DFT results

With r2SCAN+rVV10, we obtain for the band of the antisymmetric C-H stretch of CH3 bonded to Si (6 modes per cell) at the reacting site after the step SiMe3Cl → SiMe3* + Cl* on bare Si(100), with buckled dimers (p(2×2)) (1.2 nm² cell) (remark: the product may have lower forms) a harmonic wavenumber (intensity-weighted mean) of 3088 cm-1, an anharmonic wavenumber (Morse estimate) of 2960 cm-1 and a harmonic wavenumber with D in place of H of 2284 cm-1.

Calculations on the band of the C-H stretch of CH2 bonded to C and N (the highest in wavenumber of 3 such; 2 modes per cell) at the reacting site after the step Hf(NEtMe)4 → Hf(NEtMe)3* + NEtMe* on clean (0001) surface of the β polymorph of Si3N4 (1.5 nm² per periodic cell) with r2SCAN+rVV10 (remark: such values missed their lab check in r2SCAN+rVV10; the product may have lower forms) yield a harmonic wavenumber (intensity-weighted mean) of 3098 cm-1, an anharmonic wavenumber (Morse estimate) of 2967 cm-1 and a harmonic wavenumber with D in place of H of 2292 cm-1.